Computed values

## orthorhombic TaNiP2 in Pnma, r²SCAN geometry, b < a < c setting
DFT-HSE06 results
average Fermi velocity: 5.42 ×10⁵ m/s

## cubic molybdenum in Im-3m, Zr solute substituting for Mo at the screw dislocation with Burgers vector 1/2⟨111⟩, slip vector 1/2⟨111⟩, line sense along ⟨111⟩, one defect per 8.1 Å of dislocation length
DFT-PBEsol results
remark: the same calculation in r2SCAN missed its lab check in other metals
binding energy to the dislocation (positive = attractive): 0.12 eV

## splitting of CCHCHCC* into CHCHC* + C2* on the mixed aluminum/scandium-terminated Al3Sc(111) surface
harmonic transition-state theory on r2SCAN+rVV10//rev-vdW-DF2 results
remark: the same calculation in rev-vdW-DF2 missed its lab check on barriers; the surface itself rearranges
decadic logarithm of the forward rate coefficient in s⁻¹ at 200 °C: 1.6
decadic logarithm of the forward rate coefficient in s⁻¹ at 300 °C: 3.5
decadic logarithm of the forward rate coefficient in s⁻¹ at 400 °C: 4.7
log10(k_rev/s⁻¹) at 300 °C, per site at unit coverages: 2.1

## gas-phase abstraction reaction of Al(CH3)3 with CH3 to give Al(CH2)(CH3)2 and CH4
CCSD(T)//ωB97X-D3(BJ) results
heat of reaction ΔH at 298 K: -28.3 kJ/mol